First-principles data

According to HSE06 on r2SCAN geometries, the intrinsic stacking fault on (111) in BeTe (space group F-43m) has an electron potential energy discontinuity at the fault, positive if higher on the cation-face side of -0.042 eV. At the r2SCAN+rVV10 level, a wurtzite Al₀.₆₇Sc₀.₃₃N(0001) film sandwiched between two Mo(110) electrodes under short-circuit boundary conditions (8 cation planes thick, ordered alloy with zigzag chains of the rarer cation, bcc Mo strained to fit the film, single domain, with Ga in place of all the outermost cations at its top interface, polarized toward the top interface, at the interface that the polarization points away from) (remark: not checked against measurements) shows a number of contacts per unit area between film N and electrode Mo atoms of 20.5 per nm², a smallest interatomic separation between film-side N and electrode-side Mo of 2.06 Å, a mean interfacial bond length between film N and electrode Mo of 2.34 Å, a number of contacts per unit area between film Al and electrode Mo atoms of 13.3 per nm², a smallest interatomic separation between film-side Al and electrode-side Mo of 2.66 Å and a mean interfacial bond length between film Al and electrode Mo of 2.92 Å. According to ωB97M-V/SMD//B3LYP-D4 with no outer waters, aqueous [Te(HO2)(OH)3] (seesaw, singlet, ligand bound by 1 O, protonated at O; ligand, in any protonation state: peroxide) has an E(HOMO) of -9.835 eV, an ε_LUMO (orbital may be diffuse) of 0.338 eV, a solvation energy from a continuum solvent model of -116.3 kJ/mol and a dipole magnitude of 5.90 D. According to r2SCAN+rVV10, initially bare amorphous InGaZnO4, after adsorbing 12.0 HBr per nm² (1.16 nm² cell) (remark: a rebuilt layer, which a real surface needn't reach; from a provisional projection; one patch of a glass that a learned potential made) has a ⟨ICOHP⟩ of intact Zn–O back bonds, before modification, surface Zn sites taking up 1 added Br of -2.26 eV and a final-state average ICOHP of the unbroken back bonds to O of surface Zn atoms having 1 added Br neighbors of -1.13 eV. At the DD-PBE0 on HSE06 geometries level, the Mg–Ta complex (Mg_Hf–Ta_Hf) in baddeleyite-type hafnium oxide (charge 0, spin 1/2, about C1 symmetry, nucleus: O with 1 Mg at 2.16 Å and 2 Hf at 2.17 to 2.23 Å, with the most spin) (remark: this charge is never the stable one) shows a ¹⁷O isotropic hyperfine coupling constant of -42.7 MHz, a ¹⁷O anisotropic HFCC A_aniso (A∥ = A_iso + 2A_aniso) of -126 MHz, a ¹⁷O nuclear quadrupole coupling e²Qq/h of -15.0 MHz and an atomic spin population (Voronoi partitioning) of 0.863 electrons. At the r2SCAN+rVV10 with HSE06 band edges level, Ge-site Cr (Cr_Ge) in Ge₄Se₃S (space group P1̄, #2) (ordered-alloy host, defect on the 2i Wyckoff position with 1 S and 2 Se neighbours (mean distance 2.53 Å), growth extreme that favours the defect, μ_Cr − μ_Cr(elemental) = -1.76 eV, μ_Ge − μ_Ge(elemental) = 0 eV) (remark: not checked against measurements) shows a defect formation energy ΔH_D,q (q = +1, E_F = E_V) of 1.20 eV, a defect formation energy ΔH_D,q (q = 0, E_F = E_V) of 1.44 eV, a defect formation energy ΔH_D,q (q = -1, E_F = E_V) of 2.58 eV and a defect formation energy E^f for a mid-gap Fermi level of 1.44 eV. According to DFT (r2SCAN), Fe on Ga's site next to Li on Ga's site in wurtzite GaN (space group P63mc) (charge -2, Cs symmetry, local vibrational mode: the 9th highest of 9, in a phonon gap) has a vibration angle of the defect's Li atom with respect to the c-axis of 10 deg. At the LC-ωPBE-D3(BJ)/SMD//B3LYP-D4 level, the Si–H bond-breaking reaction of the model silicon cluster Si(SiH₃)₃-H with OH⁻ in water (etchant 1 mol dm⁻³, 1 additional explicit solvent water, associative mechanism) (remark: this method missed its lab check; the change with temperature is unreliable; with so few waters the barrier may be far off) shows a log₁₀(k_TST/s⁻¹) per bond (80 °C, [etchant] = 1 M) of 3.1. At the r2SCAN-D4//ωB97X-D3(BJ) level, the gas-phase abstraction Sc(Me-amd)3 + H → Sc(CH3NC(CH2)NCH3)(Me-amd)2 + H2 (Me-amd: N,N'-dimethylacetamidinate) (remark: the same calculation in ωB97M-V missed its lab check on transition metals' reaction enthalpies) shows a ΔH_r(T = 298 K) of -46.3 kJ/mol. According to DFT (r2SCAN), interstitially incorporated Ir in H-containing amorphous SiOCN (11% H) (average of the lowest-energy sites of the cells) (remark: not checked against measurements; the glass is a bond-switching model; charge or spin leaves the guest in some cells; inside a band) has a (+3/+2) CTL above the VBM of -0.66 eV. At the LAK on r2SCAN geometries level, an In atom (bonded to 6 O; 3.97 Å from the defect) at an O vacancy holding one H (charge +1; as H on metal; the missing O was bonded to 2 In and 1 Ga; nearest metals In at 1.8 Å, In at 2.2 Å, Ga at 2.8 Å, In at 3.2 Å and In at 3.6 Å) in amorphous In-Ga-Zn oxide (In:Ga:Zn = 10:1:1) (remark: such values missed their lab check, which had only other elements; a learned potential made the glass) shows a nuclear quadrupole interaction constant C_Q(¹¹⁵In) of -189 MHz. According to r2SCAN+rVV10 + harmonic transition-state theory on rescaled rev-vdW-DF2 geometries and vibrations, O migration toward the interior of TiSi at its Si/Ti-terminated (210) facet (axes b < c < a, 1.0 O atoms/nm², from its most stable site up to 2.15 Å deep to that 2.15 to 4.3 Å deep) (remark: not checked against measurements; a host atom moved far off its site) has a log10 of the rate coefficient in 1/s at 200 °C of 0.2, a log10 of the rate coefficient in 1/s at 300 °C of 2.4 and a log10 of the rate coefficient in 1/s at 400 °C of 4.0. At the DFT (r2SCAN) level, an O atom (bonded to 2 In and 1 Ga; 3.74 Å from the defect) at an O vacancy with one H 2.3 Å away (charge -1; as H on metal; the missing O was bonded to 1 In and 2 Ga; the metals nearest to the vacant site are Ga at 1.7 Å, In at 1.7 Å, Ga at 2.2 Å, Zn at 3.2 Å and In at 3.2 Å) in a-In–Ga–Zn–O with cation ratio In:Ga:Zn = 2:1:1 (remark: not checked against measurements; a learned potential made the glass; it may ionize in a larger cell; metals trap two of the electrons, and in HSE06 such forms are almost never as stable as charge +1; without the cell's charged background, about 0.2 eV higher per unit of positive charge; with the core hole its sign may differ) shows a ΔE_B(O 1s, initial state) with respect to the pristine-film O average of 0.48 eV and an O 1s binding energy shift without final-state effects, relative to the same atom in the absence of the defect of 0.06 eV. At the LAK on r2SCAN geometries level, an O atom (neighbours Ga at 1.89 Å (which has 3 O), Zn at 1.92 Å (4 O), Zn at 2.05 Å (4 O), Ga at 2.29 Å (5 O); 2.84 Å from the defect) at an O vacancy holding one H (charge 0; as H on metal; the missing O was bonded to 3 Ga; nearest metals Ga at 1.9 Å, Ga at 2.0 Å, Ga at 2.4 Å, Zn at 2.9 Å and Zn at 3.4 Å) in amorphous oxide of Ga and Zn in the atomic ratio 1:1 (remark: a learned potential made the glass; it may ionize in a larger cell; this form is never the stable one in HSE06) shows a s-channel spin population in the atom's projector augmented-wave sphere of 0.005 electrons and a p contribution to the atom's net spin in its projector augmented-wave (PAW) sphere of 0.036 electrons. At the r2SCAN on HSE06 geometries level, Mg on Si's site next to Mg on Si's site in 4H-SiC (space group P63mc) (4H polytype, charge -1, spin 3/2, on the hexagonal site of Si and the quasi-cubic site of Si, about C1 symmetry, nucleus: C with 3 Si at 1.85 to 1.86 Å and 1 Mg at 2.15 Å, 3.49 Å from the atom with the most spin) (remark: in a test radical the isotropic part was over 25% off the all-electron value) shows a ¹³C Fermi contact term a of 22.2 MHz and a b(¹³C) (where A∥ = a + 2b) of 14.5 MHz. At the rev-vdW-DF2 level, a parallel bilayer of WSi2N4 in AbBcBbA AbBcBbA stacking (under +2% biaxial strain, stacking listed bottom to top, anions in uppercase) (remark: not checked against measurements) shows a relative energy with respect to AbBcBbA BcCaCcB stacking of 65.04 meV per unit cell and an interlayer spacing d (between the facing atomic planes) of 3.530 Å. According to r2SCAN+rVV10, Al(111)-supported Pd4 cluster (minimum-energy configuration found, non-reacted with the surface) (remark: this method missed its lab check; a larger cell may hold a lower, longer shape; rests on an intact structure that is metastable against reacting with the surface; this method wrongly makes the bulk metal magnetic) has an excess energy per atom relative to the bulk metal of -0.34 eV. According to PBEsol on HSE06 geometries, the Mg–Zn complex (Mg_Ga–Zn_Ga) in beta-gallium oxide (charge -1, spin 1/2, on the Ga site with 4 O at a mean 1.84 Å and the Ga site with 6 O at a mean 2.00 Å, about C1 symmetry, nucleus: Ga with 4 O at 1.83 to 1.87 Å, 3.36 Å from the atom with the most spin) (remark: the isotropic part lacks core polarization) has an isotropic hf interaction constant a of ⁶⁹Ga of -18.4 MHz and a ⁶⁹Ga anisotropic hyperfine parameter b (A∥ = a + 2b) of 0.66 MHz. According to HSE06 ΔSCF on r2SCAN+rVV10 geometries, a P atom (bonded to 3 H, and to Zn of the surface) of intact adsorbed PH3 on (0001)-oriented wurtzite-phase ZnO, surface-hydroxylated to 5.6 bridging OH groups/nm² (adsorption density 0.92 nm⁻²) (remark: its lab check passed, but had no case like this; the slab has an unscreened polarization field; the slab's own field lowers the top's lines by roughly 0.2 eV against the substrate's; a bond of the surface opens) has a P 2p3/2 binding energy (referenced to the vacuum level of the adsorbate-free surface, calibrated to one measured line) of 135.34 eV. At the hybrid DFT (HSE06) level, the N–Sc complex (N_O–Sc_Zr) in baddeleyite (zirconia) (charge -1, spin 1/2, on the O site with 4 Zr at a mean 2.21 Å, about C1 symmetry, nucleus: Zr with 6 O at 2.09 to 2.25 Å and 1 N at 2.21 Å, 2.21 Å from the atom with the most spin) (remark: this charge is never the stable one; the isotropic part is numerically unsure by about 3 MHz; the isotropic part lacks core polarization) shows an isotropic component of the ⁹¹Zr hyperfine tensor of 10.7 MHz. At the DFT-PBEsol level, hydrogen solute at the Σ11[11̄0](113) symmetrical tilt grain boundary in face-centered cubic silver (A = 0.70 nm² per solute) (remark: the same calculation in r2SCAN missed its lab check) shows a solute trapping energy at the most stable trap site relative to an interstitial site in bulk Ag, negative if trapped of -0.09 eV. At the LAK on r2SCAN geometries level, a Ga atom (neighbours O at 1.86, 1.89, 1.91, 2.03 and 2.08 Å; nearest metal Ga at 3.03 Å; 2.99 Å from the defect) at an O vacancy (charge +2; the missing O was bonded to 3 Ga; nearest metals Ga at 1.9 Å, Ga at 2.2 Å, Ga at 2.8 Å, Ga at 3.0 Å and Ga at 3.3 Å) in amorphous oxide of In and Ga in the atomic ratio 1:5 (remark: such values missed their lab check; a learned potential made the glass; includes a lasting rearrangement of the glass) shows a ⁷¹Ga quadrupole coupling C_Q (eQV_zz/h) of -21.4 MHz and an asymmetry parameter of the nuclear quadrupole interaction of 0.46. At the r2SCAN+rVV10 level, the reaction Sn-O + H2 → Sn-H + H-O of one molecule with one Sn-O bond in amorphous SnO2 (at one 2.05 Å bond picked for a low transition state, with the attacked Sn bonded to 5 O, and the leaving O to 3 Sn at angles of 102° and 131° to the bond) (remark: not checked against measurements; a learned potential made the glass; other bonds change too; the search is unsure in glasses with a metal) shows a reactant complex energy with respect to the isolated molecule and the empty glass of 0.35 eV. At the hybrid DFT (HSE06) level, an O vacancy near the interface of HfSiO4 on Si(001) (7.4 Å into the amorphous HfSiO4 from interface 2, the lower (001) face of Si against HfSiO4, at a site bonded to 1 Hf + 1 Si) (remark: one site in one model; shallow levels aren't counted; a lower structure may be missing) shows a q(E_F = E_VBM), Si of 2 e and an equilibrium defect charge for the Fermi level at E_C of Si of 0.00 e.